First-principles data

SevenNet-0+D3(BJ) (machine-learned potential) predicts that a 2D slab of ordered InTe0.5Se0.5 in No. 164 (2-layer slab) has an energy of cleavage of 0.29 J/m².

DFT (PBEsol) gives ScIn4N5 in Cm an atomic volume of 15.2 Å³ per atom.

DFT (r2SCAN) predicts that the (11-20) surface of KRhSe2 in R-3m (9.6 Å film) has a surface energy γ of 0.70 J/m².

hybrid DFT (HSE06) gives Co5Ag3 in No. 65 a magnetic moment per atom of 1.24 μB per atom.

DFT (r2SCAN) predicts that the YAsO (100) surface in No. 44 (5.9 Å thin film) (remark: doubtful: the cell's symmetry or starting geometry may have kept it from a lower structure) has a surface energy γ of 1.07 J/m².

DFT (r2SCAN) gives BaMnS2O8 in P321 a largest local spin magnetic moment μ_spin of 4.444 μB.

PBEsol+D3(BJ) predicts that δ-LiAlO2 (remark: doubtful: it includes the strain energy of another functional's geometry) has a formation energy from the elements of -2.91 eV/atom. Measurements on LiAlO2 (phase not stated) find a formation enthalpy of -1189.6 kJ/mol, or -3.0823 eV/atom (298 K).

PET-OMAD-S (machine-learned potential) gives Ca2ScAgTe4 in No. 10 a compression modulus of 49 GPa.

hybrid DFT (HSE06) gives a Mo-on-Pt substitution (next to 3 Pt and 3 Te) in mitrofanovite Pt3Te4 in No. 166 (1 out of 12) (remark: doubtful: it includes the strain energy of another functional's geometry) a substitutional energy of 1.84 eV.

hybrid DFT (HSE06) gives a (100) slab of CaPdAgSi2 (about 10 Å thick, with copper in place of the outermost silver) a workfunction of 4.09 eV.

rMS-RPBEl predicts that a Si-on-Al substitution (site 1 of 3) in h-TiAl2 (1 out of 24) has a DOS within ~0.4 eV of E_F of 0.446 states/eV per atom.

hybrid DFT (HSE06) predicts that a neutral Zr-site vacancy (site 3 of 4) in ScZr9In2 in No. 123 (24-atom supercell, elemental reference states) (remark: doubtful: it includes the strain energy of another functional's geometry) has an E_f of 1.81 eV.

SevenNet-0 (machine-learned potential) gives MgSc2Hf in P4/mmm an atomic volume of 23.5 Å³ per atom.

MS-PBEl predicts that a Mo-on-Cr substitution in LiMgPdSn-type CrFeCoGa (1 out of 8) (remark: doubtful: it includes the strain energy of another functional's geometry) has a substitutional energy of -0.07 eV.

DFT (PBEsol) gives Sc substituting for Bi in MgBi2O6 in P42/mnm (1 in 8) (remark: doubtful) a substitutional energy of -3.33 eV.

DFT (PBEsol) predicts that Fe2Pd8Pt in No. 12 has an atomic volume of 14.2 Å³ per atom.

HSE06+D3 predicts that a 2D slab of Zr2TiS6 in No. 12 (1L) has an IP of 6.82 eV.

rVV10 gives a neutral Sb-site vacancy (site 2 of 4) in Bi2Sb4Se3Te6 in No. 156 (45-site supercell) a calculated widest band gap in the vicinity of the Fermi level of 0.314 eV and a calculated E_LUMO − E_HOMO of 0.000 eV.

HISS predicts that the ScNb2Si2 (100) surface in No. 127 (10.3 Å thin film) has a workfunction of 3.83 eV.

hybrid DFT (HSE06) predicts that a neutral Ir-site vacancy in Ru4Ir in No. 166 (35-site supercell) has a DOS within ~0.4 eV of E_F of 0.831 states/eV per atom.

hybrid DFT (HSE06) gives an Al-on-Zn substitution in Ni4Cu3Zn in No. 139 (1 out of 4) a DOS within ~0.4 eV of E_F of 0.345 states/eV per atom.

DFT (PBEsol) gives the MgLa3Pt2AuIn2 (010) surface in No. 38 (13.2 Å thin film) a surface energy γ of 1.12 J/m².

HSE06+D3 predicts that a 2D slab of AlAsSiS in No. 156 (3-layer slab) has a calculated energy gap of 0.98 eV.

PET-OMat-S (machine-learned potential) predicts that Rb2SSe2 in Cmc21 has an atomic volume of 35.5 Å³ per atom.

r2SCAN+SOC gives a neutral Al vacancy (next to 1 As and 3 P) in In4Al3P2As5 in Cm (56-atom cell, from the pure elements) (remark: doubtful: it includes the strain energy of another functional's geometry) an E_f of 4.05 eV.

DFT (PBEsol) predicts that Ti6TlSnC2 in Fm-3m has a DOS within ~0.4 eV of E_F of 0.871 states/eV per atom, a modulus of rigidity (Hill average) of 81.93 GPa, a Young's modulus E in the Hill approximation of 210.2 GPa, a frequency of the highest optical mode at Γ in the computed cell of 647.1 cm⁻¹, a mixing enthalpy with respect to Pm-3m Ti3SnC and Pm-3m Ti3TlC of -9.685 meV atom⁻¹ and a Poisson's ratio (Hill) of 0.283.

DFT (r2SCAN) gives a C-on-N substitution (next to 1 In, 3 Sc and 2 Y) in Y2Sc3In3N8 in No. 35 (1 out of 16) an a-axis lattice constant of 6.647 angstrom, a cell length b of 9.313 angstrom, a cell length c of 6.617 angstrom, an average distance from the impurity site to the 6 nearest atoms of 2.356 angstrom and an atomic volume change ΔΩ/Ω_0 of 0.661 %.

hybrid DFT (HSE06) predicts that In substituting for Ti in AlB2-type TiB2 in P6/mmm (1 in 8) has a DOS within ~0.4 eV of E_F of 0.114 states/eV per atom.

hybrid DFT (HSE06) gives the HfTaVC2 (11-20) surface in No. 160 (6.2 Å thin film) a DOS within ~0.2 eV of E_F of 0.318 states/eV per atom.

hybrid DFT (HSE06) gives the Zr5In (010) surface in No. 65 (20.4 Å thin film) a DOS within ~0.2 eV of E_F of 1.091 states/eV per atom.

DFT (r2SCAN) predicts that V5Se4 in I4/m has an a-axis lattice constant of 9.264 angstrom, a cell length c of 3.340 angstrom, a mass per unit volume of 6.611 g/cc, a mean NN distance of 2.483 angstrom and an average nearest-neighbor distance around Se (CN = 6) of 2.524 angstrom.

rev-vdW-DF2 predicts that an As-on-Ni substitution in B2 NiMn in No. 221 (1 out of 16) has a DOS within ~0.4 eV of E_F of 0.909 states/eV per atom, a spin polarisation in the vicinity of the Fermi level of -40.99 %, a cell spin magnetic moment of 64.96 μB and a largest local spin magnetic moment μ_spin of 3.322 μB.